Simulation summary

We ran r2SCAN meta-GGA on In(NO$_{3}$)$_{3}$ [Cc] and found that its root-mean-square displacement of indium atoms along a at 298 K is 0.128 Å, its rms displacement of In along the b axis at 298 K is 0.128 Å, its rms displacement of In along c at 298 K is 0.119 Å, its root-mean-square displacement of nitrogen atoms along a at 298 K is 0.159 Å, its rms displacement of N along the b axis at 298 K is 0.157 Å and its rms displacement of N along c at 298 K is 0.144 Å.